Simulation summary

CsRb5Br6 (C2/m)
functional: r2SCAN+rVV10
C46: 6.9 GPa

CuF₁₂Rb₄Zn₃ (I4/mmm)
functional: r2SCAN shifted to the HSE06 gap
RI at 589 nm (polarization ⊥ c): 1.50
refractive index nc at 589 nm: 1.52

C₆H₁₅Cu₆NS₅ (P1̄)
functional: r2SCAN+rVV10 shifted to the HSE06 gap
refractive index at 589 nm at 27° to the c axis: 2.18
real part of the refractive index at 589 nm with the electric field 42° off the a axis: 2.20
589 nm refractive index along an indicatrix axis inclined at 17° to b: 2.29

Fe₃Si₂Zr (C2/m)
functional: r2SCAN
Zr 4d projected DOS at the Fermi level (states/eV per Zr atom): 0.52
Fe 3d projected DOS at the Fermi level (states/eV per Fe atom): 0.44
Si 3p projected DOS at the Fermi level (states/eV per Si atom): 0.16